Computed values

With DFT (r2SCAN), we obtain for the neutral C self-interstitial in rhombohedral Zr3C2 [#167] (30-site supercell) a density of states within about 0.4 eV of the Fermi level of 0.476 states/eV per atom.
Calculations on hexagonal TaB2 with DFT (r2SCAN) yield a density of states within about 0.4 eV of the Fermi level of 0.312 states/eV per atom.
Calculations on Ta substituting for Ti in Ti2CSn MAX phase [P63/mmc] (25% Ta) with rSCAN yield a density of states within about 0.4 eV of the Fermi level of 0.467 states/eV per atom.
With PBE+D3(BJ), we obtain for Sb at the W position (site 1 of 2) in orthorhombic TaW2MoS8 [#25] (on 1 of 4 sublattice sites) a density of states within about 0.4 eV of the Fermi level of 0.185 states/eV per atom.